orthorhombic Cr₅MnRh₆ in Cmmm, (010) surface plane, film thickness 11.3 Å | GGA-PBEsol (remark: not the ground state; doubtful) | surface energy 3.14 J/m2
VIrGa in P-62m, (10-10) surface, 12.4 Å film | PET-OMat-S (machine-learned potential) | surface energy 2.10 J/m2
rhombohedral CsPtF₆ in R3̄m, (112̄0) surface plane, film thickness 12.0 Å | r²SCAN | surface energy 0.10 J/m2
rhombohedral NbNi₃ in R3̄m, (0001) surface plane, film thickness 6.4 Å | r²SCAN+rVV10 | surface energy 2.63 J/m2
tetragonal BaCaPt in P4/nmm, (100) surface plane, film thickness 4.7 Å | HSE03 (remark: doubtful: it includes the strain energy of another functional's geometry) | surface energy 0.26 J/m2
rhombohedral Ta₂Mo₃ in R3̄m, (0001) surface plane, film thickness 4.6 Å | HSE (remark: doubtful: it includes the strain energy of another functional's geometry) | surface energy 3.62 J/m2
tetragonal CaSc₄Zn₅ in P4/mmm, (101) surface plane, film thickness 9.9 Å | PET-OMat-S (machine-learned potential) | surface energy 1.18 J/m2
Fe3Co2Ni2 in R3m, (11-20) surface, 6.2 Å film | GGA-PBEsol | surface energy 2.68 J/m2
trigonal TlGeSbBr₆ in P312, (112̄0) surface plane, film thickness 14.3 Å | GGA-PBEsol | surface energy 0.13 J/m2
Ag9Cu in P4/m, (110) surface, 18.0 Å film | HISS (remark: doubtful: it includes the strain energy of another functional's geometry) | surface energy 1.03 J/m2
hexagonal HfZrN₂ in P6₃/mmc, (112̄0) surface plane, film thickness 6.3 Å | GGA-PBEsol | surface energy 2.82 J/m2
BeZn4Se3Te2 in Imm2, (100) surface, 6.1 Å film | r²SCAN | surface energy 0.39 J/m2
tetragonal HfZr₂Zn₃ in P4/mmm, (110) surface plane, film thickness 7.0 Å | PET-OMat-S (machine-learned potential) | surface energy 1.57 J/m2
Pd6Ge2Sb in P-62m, (10-10) surface, 6.2 Å film | r²SCAN | surface energy 1.39 J/m2
monoclinic In₄GaAs₄Sb in Cm, (010) surface plane, film thickness 8.6 Å | r²SCAN | surface energy 0.51 J/m2
PtNi2Si3 in R3m, (11-20) surface, 7.4 Å film | r²SCAN (remark: doubtful: the cells may differ in a second way, such as a distortion that only some of them made, so their differences needn't come from the stated change) | surface energy 1.55 J/m2
orthorhombic BiFeO₃, (100) surface plane, film thickness 11.1 Å | r²SCAN+rVV10 (remark: not the ground state) | surface energy 0.96 J/m2
rhombohedral CaCu₂Si in R3̄m, (112̄0) surface plane, film thickness 6.1 Å | GGA-PBEsol | surface energy 1.29 J/m2
Al5PAsSb3 in R3m, (11-20) surface, 4.2 Å film | GGA-PBEsol | surface energy 0.54 J/m2
orthorhombic Zr₂Ru₃PdSi₃ in Amm2, (010) surface plane, film thickness 16.3 Å | HSE12s (remark: doubtful: it includes the strain energy of another functional's geometry) | surface energy 2.53 J/m2
monoclinic Mg₃HfTi₂N₆ in C2/m, (010) surface plane, film thickness 9.2 Å | HSE | surface energy 2.47 J/m2
CsYbI3 in Pnma, (100) surface, 8.6 Å film | r²SCAN+rVV10 (remark: doubtful: it includes the strain energy of another functional's geometry) | surface energy 0.28 J/m2
tetragonal Sr₂Ca₂Bi₂S in I4/mmm, (100) surface plane, film thickness 7.8 Å | r²SCAN+SOC (remark: doubtful: it includes the strain energy of another functional's geometry) | surface energy 0.68 J/m2
BeCdSe2 in Pmn21, (100) surface, 7.8 Å film | GGA-PBEsol | surface energy 0.35 J/m2
NiWO4 in P21/c, (001) surface, 7.5 Å film | PBEsol+U (remark: doubtful: it includes the strain energy of another functional's geometry) | surface energy 1.24 J/m2
trigonal Ti₃MoAl₂ in P3̄m1, (101̄0) surface plane, film thickness 3.9 Å | r²SCAN | surface energy 2.38 J/m2
Hf3Ti2TaN6 in C2/m, (010) surface, 9.3 Å film | PET-MAD-S 1.6 (machine-learned potential) | surface energy 2.78 J/m2
tetragonal Mg₂Rh₂Al in P4/mbm, (100) surface plane, film thickness 6.3 Å | r²SCAN+rVV10 (remark: doubtful: it includes the strain energy of another functional's geometry) | surface energy 2.10 J/m2
monoclinic Mg₂YGa₄ in C2/c, (100) surface plane, film thickness 8.1 Å | DFT-LDA (remark: doubtful: it includes the strain energy of another functional's geometry) | surface energy 1.06 J/m2
orthorhombic MgHg₂Se₃ in Imm2, (100) surface plane, film thickness 6.5 Å | r²SCAN+SOC (remark: doubtful: it includes the strain energy of another functional's geometry) | surface energy 0.32 J/m2
rhombohedral Mg₅In in R32, (101̄0) surface plane, film thickness 6.3 Å | WC (remark: doubtful: it includes the strain energy of another functional's geometry) | surface energy 0.85 J/m2
rhombohedral BaCa₆ in R3̄, (112̄0) surface plane, film thickness 8.2 Å | MS-PBEl (remark: doubtful: it includes the strain energy of another functional's geometry) | surface energy 0.51 J/m2